| formula | space group | system | theory | remark | result |
|---|---|---|---|---|---|
| Sc6Ga2N | Fm-3m | (111) surface, 20.1 Å film | SOGGA | - | mean density of states in a window of roughly ±0.2 eV centred on EF 0.971 states/eV per atom |
| (10-10)-oriented CaMg6Y2 surface | P6/mmm, No. 191 | 15.6 Å thin film | rVV10 | - | mean density of states in a window of roughly ±0.2 eV centred on EF 1.158 states/eV per atom |
| (010)-oriented In5Ge surface | Cmmm, No. 65 | 8.2 Å thin film | DFT-PBEsol | - | mean density of states in a window of roughly ±0.2 eV centred on EF 0.474 states/eV per atom |
| Au6In2Sn | C2/m | (010) surface, 8.0 Å film | vdW-DF3-opt1 | doubtful | mean density of states in a window of roughly ±0.2 eV centred on EF 0.341 states/eV per atom |
| (001)-oriented In2VO5 surface | Cmcm, No. 63 | 5.1 Å thin film | DFT-r2SCAN | - | mean density of states in a window of roughly ±0.2 eV centred on EF 0.230 states/eV per atom; DOS spin polarization near EF 61.20 %; largest single-site spin moment (m_max) 0.610 Bohr magnetons |
| AgAuSn | F-43m | (110) surface, 13.6 Å film | DFT-PBEsol | - | mean density of states in a window of roughly ±0.2 eV centred on EF 0.449 states/eV per atom |
| (110)-oriented TaWSi4 surface | P4/mmm, No. 123 | 11.4 Å thin film | DFT-PBEsol | - | mean density of states in a window of roughly ±0.2 eV centred on EF 0.562 states/eV per atom |
| LaPtGe2 | Cmcm, No. 63 | - | HISS | - | mean density of states in a window of roughly ±0.2 eV centred on EF 0.278 states/eV per atom |